Simulation summary

Formula	Case	Method	Remark	Result
splitting of chemisorbed CH3CC into adsorbed CH2CC and a hydrogen adatom on Si-terminated CoSi2(111)	-	RPBE//rev-vdW-DF2	not checked against measurements	reaction energy (each species adsorbed separately) 0.52 eV
bare W(110) surface	reaction [C2H5O]* + MoCl5 → Cl* + [C2H5O]MoCl4* at a full inhibitor layer of ethanol (bound by EtOH → C2H5O* + ½ H2; 6.7 per nm²), less one molecule per cell,, 1.48 nm² cell	rev-vdW-DF2//r2SCAN+rVV10	not checked against measurements; the reference layer relaxed to a lower form	reaction energy (from the separated reactants to the adsorbed products) -2.99 eV
MoO2(C2H4)Br* fragmentation step giving MoO2Br* + C2H4* on an Mo(110) slab	-	RPBE//rev-vdW-DF2	this method puts whole depositions too far uphill	reaction energy (each species adsorbed separately) -0.34 eV
the reaction CH2CCHCCH2* → CH2CCHCCH* + H* on Al/Ni-terminated NiAl(110)	-	rev-vdW-DF2	not checked against measurements	reaction energy (each species adsorbed separately) 0.30 eV
Au(111) with 0.9 F/nm² on the terrace	etch step *Au + *F → AuF(g) (the Au is an adatom, and takes F from the terrace), 1.16 nm² cell	RPBE//r2SCAN+rVV10	not checked against measurements	reaction energy (to the separated products) 1.16 eV; reaction energy (to the adsorbed products, before desorption) -0.17 eV; desorption energy of the gaseous product 1.33 eV; reaction energy (to the adsorbed product in its lowest form found) -0.66 eV; desorption energy of the gaseous product (from its lowest adsorbed form found) 1.82 eV
amorphous SiO2 with 4.1×10¹⁴ OH/cm²	reaction [C2H3O2]* + Ru(EtCp)(dmpd) → dmpd* + [C2H3O2]Ru(EtCp)* (Ru(EtCp)(dmpd) = (2,4-dimethylpentadienyl)(ethylcyclopentadienyl)ruthenium) at a full inhibitor layer of acetic acid (bound by AcOH + OH* → C2H3O2* + H2O; 3.4 per nm²), 1.45 nm² cell	HSE06-D3(BJ)//r2SCAN+rVV10	not checked against measurements; one patch of a glass that a learned potential made; the slab has a lower form	reaction energy (from the separated reactants to the adsorbed products) 0.30 eV; reaction energy (from the separated reactants to the separated products) 1.97 eV
reaction Co(Cp)* + H* → Co* + CpH* on Al/Co-terminated CoAl(110)	-	rev-vdW-DF2	this method puts whole depositions too far uphill; the program warned about an electronic state	reaction energy (each species adsorbed separately) 0.80 eV
clean TiN(100)	reaction benzaldehyde → C7H5O* + H* (by C-H scission, with the H going to the surface's N), 1.16 nm² cell	rev-vdW-DF2//r2SCAN+rVV10	not checked against measurements	reaction energy (from the separated reactants to the adsorbed products) -0.06 eV
(2×1) Si(100) with H on every dimer atom, one each	etch step (*Ge)(*Si)(*SiH)SiH + H(g) → (*Ge)(*Si)SiH2 + *SiH• (H• breaking the Si-Si dimer bond; Ge in place of one of the site's Si neighbours), 1.18 nm² cell	RPBE//r2SCAN+rVV10	not checked against measurements	reaction energy (from the separated reactants to the product) -1.09 eV
amorphous SiO2 (OH/Si = 1/6, modeled as Si36O75H6)	reaction Si-O + H2 → Si-H + H-O of one molecule with one Si-O bond, at one 1.64 Å bond picked for a low transition state, with the attacked Si bonded to 4 O, and the leaving O to 2 Si at an angle of 120° to the bond	r2SCAN+rVV10	this method missed its lab check on reaction energies; the glass is a bond-switching model	reaction energy (from the free gas and the empty glass, negative if favourable) 0.75 eV
splitting of chemisorbed CH3NH into adsorbed CH2NH and a hydrogen adatom on Si-terminated TaSi2(10-12)	-	optB88-vdW//rev-vdW-DF2	not checked against measurements; the surface itself rearranges	reaction energy (each species adsorbed separately) 0.37 eV
amorphous Si2N2O surface model with NH2, OH and NH groups at respective areal densities of 1.7, 3.4 and 3.4 nm⁻²	reaction N-H* + Ge2H6 → N-GeH2(GeH3)* + H2, 1.18 nm² cell	optB88-vdW//r2SCAN+rVV10	not checked against measurements; its edge-sharing tetrahedra may be unusually reactive; one patch of a glass that a learned potential made; the slab has a lower form	reaction energy (from the separated reactants to the adsorbed products) -0.14 eV; reaction energy (from the separated reactants to the separated products) -0.16 eV
elementary step CH3C(CH2)CHC(CH3)CH2O* + O* → CH3C(CH)CHC(CH3)CH2O* + OH* on Ru(0001)	-	RPBE//rev-vdW-DF2	not checked against measurements	reaction energy (each species adsorbed separately) 0.13 eV
reaction CuO(cod)* → Cu(cod)* + O* on Cu(111)	cod: 1,5-cyclooctadiene	r2SCAN+rVV10//rev-vdW-DF2	this method puts whole depositions too far uphill	reaction energy (each species adsorbed separately) 0.16 eV
splitting of chemisorbed CH3C into adsorbed CH2C and a hydrogen adatom on Si-terminated Mo5Si3(110)	-	rev-vdW-DF2	not checked against measurements	reaction energy (each species adsorbed separately) 0.05 eV
Si3N4 (amorphous, surface NH2: 4.3 nm⁻², surface NH: 4.3 nm⁻²)	etch step (*N)2(*NH)Si(NH2) + HF(g) → (*N)2(*NH)SiF + NH3(g) (HF replacing NH2, with a neighbouring group of the surface as the proton's relay), at the Si that starts bonded to N at 1.71, N at 1.71, N at 1.81 and N at 1.85 Å, whose 1.71 Å bond breaks, 1.16 nm² cell	HSE06-D3(BJ)//r2SCAN+rVV10	not checked against measurements; its edge-sharing tetrahedra may be unusually reactive; one patch of a glass that a learned potential made; one site of one small amorphous model; other bonds change too; the surface is metastable, as it has a lower form	reaction energy (from the separated reactants to the separated products) -0.86 eV; reaction energy (from the separated reactants to the adsorbed products, before desorption) -1.22 eV; desorption energy of the gaseous product 0.36 eV